With hybrid DFT (HSE06), we obtain for a (100) slab of Nb2 Ni1 in I4/mcm (d_slab = 9.2 Å) a near-Fermi-level density of states (DOS, window half-width ≈ 0.2 eV) of 0.829 states/eV per atom.

With hybrid DFT (HSE06), we obtain for Al2 B2 Mn3 in Cmmm (remark: doubtful: it includes the strain energy of another functional's geometry) an E_form of 0.1 eV per atom.

With DFT (PBEsol), we obtain for Al3 La9 O2 in P-3m1 a near-Fermi-level density of states (DOS, window half-width ≈ 0.4 eV) of 0.975 states/eV per atom.

With hybrid DFT (HSE06), we obtain for Fr4 Se4 Ti1 in I-42m a theoretical maximum bandgap in the neighbourhood of the Fermi energy of 3.074 eV and a theoretical HOMO-LUMO energy gap ΔE_HL of 3.074 eV.

Calculations on Cd1 Mg2 O3 in Cmc21 with hybrid DFT (HSE06) yield a theoretical band-gap energy of 2.7 eV.

With hybrid DFT (HSE06), we obtain for a (100)-oriented film of Bi1 Hf1 Mg1 (thickness ≈ 11 Å, indexed as {110} in the underlying tetragonal cell, Al substituted for the outermost Mg) a theoretical band-gap energy of 0.0 eV.

Calculations on an Ag-for-Al substitution in triiron aluminide (Fe3Al) in Fm-3m (Ag doping level: 25%) with PBEsol+DMFT yield a highest long-lived on-site d-electron moment in the paramagnetic (PM) phase of 2.267 μB and a largest instantaneous d-shell magnetic moment of 2.579 μB.

Calculations on a Sb-for-S substitution (next to 2 Sn and 1 Zr) in S8 Sn2 Ti1 Zr1 in P2/m (1 of 16 replaced) with SOGGA11 (remark: doubtful: it includes the strain energy of another functional's geometry) yield an energy of substitution of 1.0 eV.

With DFT (PBEsol), we obtain for a (101) slab of Ir1 Ta4 in I4/m (d_slab = 9.0 Å) a work function φ of 3.7 eV.

Calculations on a Ge-for-Si substitution (site 1 of 3) in Nb1 Si6 Ti5 in Immm (1 of 12 replaced) with DFT (r2SCAN) yield an energy of substitution of 0.2 eV.

With HISS, we obtain for neutral antisite Ga on the Mg sublattice in Ga3 Mg3 Ru2 in P-62m (24 atoms/cell) a near-Fermi-level density of states (DOS, window half-width ≈ 0.4 eV) of 0.359 states/eV per atom.

With hybrid DFT (HSE06), we obtain for Ru3 Ta1 in Pm-3m a near-Fermi-level density of states (DOS, window half-width ≈ 0.4 eV) of 0.855 states/eV per atom.